Simulation summary

Calculations on the reaction Ru(dmbd)(CO)2* + H2 → Ru(dmbd)(CO)(H2)* + CO on amorphous HfO2 with 6.7 OH per nm², carrying the product of Ru(dmbd)(CO)3 → Ru(dmbd)(CO)2* + CO (1.19 nm² cell) with r2SCAN+rVV10 (remark: not checked against measurements; one patch of a glass that a learned potential made; the precursor's own reaction is doubtful) yield a desorption energy of the gaseous product of 0.27 eV. Calculations on the reaction [C4H10Si]H* + MoO2Cl2 → [C4H10Si]MoO2Cl* + HCl at a full inhibitor layer of butylsilane (bound by SiH3(nBu) → SiC4H11* + ½ H2; 5.6 per nm²), less one molecule per cell, on bare TiN(100) slab (surface cell area 1.78 nm², p = 10 Pa) with transition-state theory on r2SCAN+rVV10 (remark: not checked against measurements; from a constrained structure, not a true saddle; the rate leaves out the wait in a deeper state, so may be far too fast; the reference layer relaxed to a lower form; the top may be a constrained point on the way into the layer; with estimated vibrations) yield a log10 of the prefactor of the reaction from the adsorbed state in s⁻¹ (400 °C) of 12.2.